DFT results

Calculations on AgHfGe2 (P4/nmm, #129) with PBEsol yield a bulk modulus of 125 GPa. With MACE-MPA-0 (machine-learned potential), we obtain for AlCr2Hf2C3 (P63/mmc, #194) a bulk modulus of 181 GPa. With PBEsol, we obtain for Zn2PbMgSe2S2 (Cm, #8) a bulk modulus of 52 GPa. With MACE-MPA-0 (machine-learned potential), we obtain for GaFe2Ti (P4/mmm, #123) a bulk modulus of 161 GPa. With HSEsol, we obtain for NbTiSi2As2 (P4mm, #99) a bulk modulus of 165 GPa. With PET-OMat-S (machine-learned potential), we obtain for Ti2PdTe4 (C2/m, #12) a bulk modulus of 57 GPa. Calculations on Al4NiLu2Si2 (I4/mmm, #139) with MACE-MPA-0 (machine-learned potential) yield a bulk modulus of 99 GPa. Calculations on CuMo3 (Pm-3n, #223) with EAM (force field) yield a bulk modulus of 198 GPa. With PBEsol, we obtain for IrTi3N (Pm-3m, #221) a bulk modulus of 228 GPa. Calculations on Ga2Se2S (Cm, #8) (in the unit cell of Sb2Se2S) with rev-vdW-DF2 (remark: doubtful: a control may not isolate what it is meant to, or may not be quite as described) yield a bulk modulus of 14 GPa. Calculations on NiFeLa2O6 (R-3, #148) with PET-OMat-S (machine-learned potential) yield a bulk modulus of 147 GPa. Calculations on CdS (P42/mnm, #136) with PET-OMat-S (machine-learned potential) yield a bulk modulus of 49 GPa. In the lab, CdS (wurtzite, P63mc) shows a bulk modulus of 62 GPa (298 K). Calculations on NiCo7 (Fm-3m, #225) with PBEsol yield a bulk modulus of 232 GPa. With rigid-ion Morse (force field), we obtain for ZnCa4O5 (I4, #79) a bulk modulus of 119 GPa. Calculations on RhIrSrO6 (P-31c, #163) with MACE-MPA-0 (machine-learned potential) yield a bulk modulus of 79 GPa. With MACE-MPA-0 (machine-learned potential), we obtain for AlScO3 (R-3, #148) a bulk modulus of 156 GPa. In experiments on AlScO3 (GdFeO3-type perovskite, Pnma), the bulk modulus is 218 GPa (isothermal, from high-pressure compression). Calculations on PdSi3 (Pmmn, #59) with PET-OMat-S (machine-learned potential) yield a bulk modulus of 111 GPa. With PET-OMat-S (machine-learned potential), we obtain for Co5IrMo2 (Amm2, #38) a bulk modulus of 242 GPa. With SevenNet-0 (machine-learned potential), we obtain for InAg2SbSe4 (Cmme, #67) a bulk modulus of 55 GPa. With MACE-MPA-0 (machine-learned potential), we obtain for CoRu4Mo3 (Cmm2, #35) a bulk modulus of 248 GPa. With r2SCAN+D3(BJ), we obtain for NaCl-type SrO a bulk modulus of 96 GPa. Experimentally, it has a bulk modulus of 86.7 GPa (rocksalt). With r²SCAN, we obtain for NbCs3O8 (I-42m, #121) a bulk modulus of 31 GPa. Calculations on NbPb2AlO6 (Amm2, #38) with MACE-MPA-0 (machine-learned potential) (remark: doubtful: the cell is unstable against strain in DFT) yield a bulk modulus of 110 GPa. Calculations on Al3NiIn3Ge2 (P-62m, #189) with HSE06 yield a bulk modulus of 75 GPa.